Computed values

Calculations on rearranged NH2/NH-terminated amorphous Si3N4 after adsorption of 1.7 HF/nm² (simulation cell with a 1.16 nm² cross-section parallel to the surface) with r2SCAN+rVV10 (remark: a rebuilt layer, which a real surface needn't reach; one patch of a glass that a learned potential made) yield a q_N from Bader analysis before modification, averaged over surface N that will bond to 1 added H of -1.98 e, an average Bader charge on surface N atoms with 1 added H, after surface modification of -1.56 e, a dbb(N–Si), mean over intact back bonds, before modification, surface N bonded to 1 added H of 1.751 Å and a mean d(N–Si) of intact back bonds, post-modification, surface N with 1 added H of 1.726 Å. With r2SCAN+rVV10, we obtain for initially bare Si0.5Ge0.5(100), with buckled dimers (p(2×2)), after adsorbing 4.9 HF per nm² (simulation cell with a 1.23 nm² cross-section parallel to the surface) (remark: a rebuilt layer, which a real surface needn't reach; one random arrangement of the alloy) a q_Ge from Bader analysis before modification, averaged over surface Ge that will bond to 1 added H of -0.01 e, an average Bader charge on surface Ge atoms with 1 added H, after surface modification of 0.21 e, a mean length of the intact back bonds to Ge, Si before the modification (surface Ge bonded to 1 H of the added atoms) of 2.481 Å and a mean length of the intact back bonds to Ge, Si after the modification (surface Ge bonded to 1 H of the added atoms) of 2.434 Å. With r2SCAN+rVV10, we obtain for HF/a-HfO2 (coverage 5.0 nm⁻², clean starting surface) (simulation cell with a 1.20 nm² cross-section parallel to the surface) (remark: a rebuilt layer, which a real surface needn't reach; one patch of a glass that a learned potential made) a q_Hf from Bader analysis before modification, averaged over surface Hf that will bond to 2 added F of 2.65 e, an average Bader charge on surface Hf atoms with 2 added F, after surface modification of 2.79 e, a dbb(Hf–O), mean over intact back bonds, before modification, surface Hf bonded to 2 added F of 2.052 Å and a mean d(Hf–O) of intact back bonds, post-modification, surface Hf with 2 added F of 2.154 Å. Calculations on RuAl(110) + 1.0 S/nm² (adsorbed on the bare surface) (simulation cell with a 1.00 nm² cross-section parallel to the surface) with r2SCAN+rVV10 (remark: r2SCAN+rVV10's magnetism here may be an artefact) yield a q_Al from Bader analysis before modification, averaged over surface Al that will bond to 1 added S of 1.72 e, an average Bader charge on surface Al atoms with 1 added S, after surface modification of 1.99 e, a dbb(Al–Ru), mean over intact back bonds, before modification, surface Al bonded to 1 added S of 2.574 Å and a mean d(Al–Ru) of intact back bonds, post-modification, surface Al with 1 added S of 2.595 Å. Calculations on initially bare anatase TiO2(101), after adsorbing 3.4 HBr per nm² (1.16 nm² cell) with r2SCAN+rVV10 yield a q_O from Bader analysis before modification, averaged over surface O that will bond to 1 added H of -1.04 e, an average Bader charge on surface O atoms with 1 added H, after surface modification of -1.24 e, a dbb(O–Ti), mean over intact back bonds, before modification, surface O bonded to 1 added H of 1.829 Å and a mean d(O–Ti) of intact back bonds, post-modification, surface O with 1 added H of 1.985 Å. Calculations on Ru(0001) + 7.9 F/nm² (adsorbed on the bare surface) (simulation cell with a 0.76 nm² cross-section parallel to the surface) with r2SCAN+rVV10 yield a q_Ru from Bader analysis before modification, averaged over surface Ru that will bond to 1 added F of -0.06 e, an average Bader charge on surface Ru atoms with 1 added F, after surface modification of 0.26 e, a mean d(Ru–Ru) of intact back bonds, pre-modification, surface Ru receiving 1 added F of 2.656 Å and a mean interatomic distance along intact Ru–Ru back bonds in the modified surface, for surface Ru binding 1 added F of 2.651 Å. Calculations on the (-111) surface of monoclinic ZrO2, bare at first, after ligand exchange of 0.8 O per nm² at a ratio of 2 Br per O (simulation cell with a 1.33 nm² cross-section parallel to the surface) with r2SCAN+rVV10 yield a q_Zr from Bader analysis before modification, averaged over surface Zr that will bond to 1 added Br of 2.65 e, an average Bader charge on surface Zr atoms with 1 added Br, after surface modification of 2.62 e, a dbb(Zr–O), mean over intact back bonds, before modification, surface Zr bonded to 1 added Br of 2.169 Å and a mean d(Zr–O) of intact back bonds, post-modification, surface Zr with 1 added Br of 2.154 Å. Calculations on a rearranged form of amorphous InGaZnO4 with OH, after replacing 6.9 OH per nm² by Br (1.16 nm² cell) with r2SCAN+rVV10 (remark: a rebuilt layer, which a real surface needn't reach; one patch of a glass that a learned potential made) yield a q_Zn from Bader analysis before modification, averaged over surface Zn that will bond to 1 added Br of 1.35 e, an average Bader charge on surface Zn atoms with 1 added Br, after surface modification of 1.26 e, a dbb(Zn–O), mean over intact back bonds, before modification, surface Zn bonded to 1 added Br of 2.036 Å and a mean d(Zn–O) of intact back bonds, post-modification, surface Zn with 1 added Br of 1.952 Å. Calculations on the (110) face of Mo carrying half a monolayer of O adatoms in threefold hollows with 2×1 periodicity, following adsorptive uptake of 14.3 Cl per nm² (simulation cell with a 1.12 nm² cross-section parallel to the surface) with r2SCAN+rVV10 (remark: a rebuilt layer, which a real surface needn't reach) yield a q_Mo from Bader analysis before modification, averaged over surface Mo that will bond to 1 added Cl of 0.51 e, an average Bader charge on surface Mo atoms with 1 added Cl, after surface modification of 0.87 e, a mean length of the intact back bonds to Mo, O before the modification (surface Mo bonded to 1 Cl of the added atoms) of 2.565 Å and a mean length of the intact back bonds to Mo, O after the modification (surface Mo bonded to 1 Cl of the added atoms) of 2.622 Å. With r2SCAN+rVV10, we obtain for Cu(100) + 11.8 Cl/nm² (adsorbed on the bare surface) (simulation cell with a 1.01 nm² cross-section parallel to the surface) (remark: a rebuilt layer, which a real surface needn't reach) a ⟨q_Bader⟩ before modification, lifted surface Cu bonded to 3 added Cl of -0.02 e, a mean Bader charge on the modified surface, lifted Cu bonded to 3 added Cl of 0.65 e, a ⟨d_Cu–Cu⟩ of intact back bonds prior to surface modification (lifted surface Cu bearing 3 added Cl) of 2.518 Å and a mean length after the modification step of the back bonds to copper that remain intact, at a lifted surface copper atom bonded to 3 of the added chlorine atoms of 2.552 Å. Calculations on HF/InP(110) (8.2 molecules nm⁻² adsorbed on the clean surface) (simulation cell with a 1.47 nm² cross-section parallel to the surface) with r2SCAN+rVV10 (remark: a rebuilt layer, which a real surface needn't reach) yield a q_In from Bader analysis before modification, averaged over surface In that will bond to 1 added F of 0.93 e, an average Bader charge on surface In atoms with 1 added F, after surface modification of 1.22 e, a dbb(In–P), mean over intact back bonds, before modification, surface In bonded to 1 added F of 2.563 Å and a mean d(In–P) of intact back bonds, post-modification, surface In with 1 added F of 2.535 Å. With r2SCAN+rVV10, we obtain for the clean p(2×2)-reconstructed Si(100) surface with asymmetric (buckled) dimers after uptake of 8.5 Cl atoms/nm² (simulation cell with a 1.18 nm² cross-section parallel to the surface) (remark: a rebuilt layer, which a real surface needn't reach) a q_Si from Bader analysis before modification, averaged over surface Si that will bond to 1 added Cl of -0.08 e, an average Bader charge on surface Si atoms with 1 added Cl, after surface modification of 0.74 e, a mean d(Si–Si) of intact back bonds, pre-modification, surface Si receiving 1 added Cl of 2.348 Å and a mean interatomic distance along intact Si–Si back bonds in the modified surface, for surface Si binding 1 added Cl of 2.401 Å. Calculations on hydroxylated α-Al2O3(0001), with 15.3 bridging OH per nm², after replacing 10.2 OH per nm² by Cl (1.37 nm² cell) with r2SCAN+rVV10 (remark: a rebuilt layer, which a real surface needn't reach) yield a ⟨q_Bader⟩ before modification, lifted surface Al bonded to 3 added Cl of 2.60 e and a mean Bader charge on the modified surface, lifted Al bonded to 3 added Cl of 2.50 e. With r2SCAN+rVV10, we obtain for AlN(10-10), with one OH on each top Al and one H on each top N, after adsorbing 8.6 HCl per nm² (simulation cell with a 0.93 nm² cross-section parallel to the surface) (remark: a rebuilt layer, which a real surface needn't reach; the starting surface has a lower form) a q_Al from Bader analysis before modification, averaged over surface Al that will bond to 1 added Cl of 2.52 e, an average Bader charge on surface Al atoms with 1 added Cl, after surface modification of 2.50 e, a dbb(Al–N), mean over intact back bonds, before modification, surface Al bonded to 1 added Cl of 1.892 Å and a mean d(Al–N) of intact back bonds, post-modification, surface Al with 1 added Cl of 1.888 Å. Calculations on a rearranged form of amorphous SiO2 with OH, after adsorbing 5.5 HF per nm² (1.45 nm² cell) with r2SCAN+rVV10 (remark: a rebuilt layer, which a real surface needn't reach; one patch of a glass that a learned potential made) yield a ⟨q_Bader⟩ before modification, lifted surface O bonded to 1 added H of -1.44 e and a mean Bader charge on the modified surface, lifted O bonded to 1 added H of -1.22 e. With r2SCAN+rVV10, we obtain for OH-terminated β-Ga2O3(010) (5.8 terminal and 5.8 bridging groups per nm²) after exchange of 0.7 OH groups per nm² for fluorine (simulation cell with a 1.37 nm² cross-section parallel to the surface) a q_Ga from Bader analysis before modification, averaged over surface Ga that will bond to 1 added F of 2.00 e, an average Bader charge on surface Ga atoms with 1 added F, after surface modification of 2.03 e, a dbb(Ga–O), mean over intact back bonds, before modification, surface Ga bonded to 1 added F of 1.937 Å and a mean d(Ga–O) of intact back bonds, post-modification, surface Ga with 1 added F of 1.933 Å. With r2SCAN+rVV10, we obtain for the clean p(2×2)-reconstructed Ge(100) surface with asymmetric (buckled) dimers after uptake of 3.1 F atoms/nm² (simulation cell with a 1.28 nm² cross-section parallel to the surface) a q_Ge from Bader analysis before modification, averaged over surface Ge that will bond to 1 added F of 0.07 e, an average Bader charge on surface Ge atoms with 1 added F, after surface modification of 0.68 e, a mean d(Ge–Ge) of intact back bonds, pre-modification, surface Ge receiving 1 added F of 2.500 Å and a mean interatomic distance along intact Ge–Ge back bonds in the modified surface, for surface Ge binding 1 added F of 2.479 Å. Calculations on Al(110) + 13.3 H/nm² (adsorbed on the bare surface) (simulation cell with a 0.90 nm² cross-section parallel to the surface) with r2SCAN+rVV10 (remark: a rebuilt layer, which a real surface needn't reach) yield a q_Al from Bader analysis before modification, averaged over surface Al that will bond to 1 added H of 0.00 e, an average Bader charge on surface Al atoms with 1 added H, after surface modification of 0.46 e, a mean d(Al–Al) of intact back bonds, pre-modification, surface Al receiving 1 added H of 2.807 Å and a mean interatomic distance along intact Al–Al back bonds in the modified surface, for surface Al binding 1 added H of 2.819 Å. Calculations on a bixbyite In2O3(111) slab with 20.3 H adatoms per nm² on its originally bare surface (simulation cell with a 1.78 nm² cross-section parallel to the surface) with r2SCAN+rVV10 (remark: a rebuilt layer, which a real surface needn't reach; electrons probably enter the slab's conduction band, so it's sensitive to the cell and method) yield a q_O from Bader analysis before modification, averaged over surface O that will bond to 1 added H of -1.27 e, an average Bader charge on surface O atoms with 1 added H, after surface modification of -1.28 e, a dbb(O–In), mean over intact back bonds, before modification, surface O bonded to 1 added H of 2.162 Å and a mean d(O–In) of intact back bonds, post-modification, surface O with 1 added H of 2.247 Å. With r2SCAN+rVV10, we obtain for the surface formed by adsorbing 14.2 Br per nm² on clean NiSi(010) (Miller indices in the Pnma cell whose shortest axis is b) (simulation cell with a 1.13 nm² cross-section parallel to the surface) (remark: a rebuilt layer, which a real surface needn't reach; the starting surface has a lower form) a q_Si from Bader analysis before modification, averaged over surface Si that will bond to 1 added Br of 0.29 e, an average Bader charge on surface Si atoms with 1 added Br, after surface modification of 0.96 e, a bond distance before modification, averaged over the intact back bonds to the Ni and Si neighbors of surface Si that goes on to bind 1 added Br of 2.365 Å and an average length of intact back bonds to Ni and Si after modification, for surface Si bonded to 1 added Br of 2.303 Å.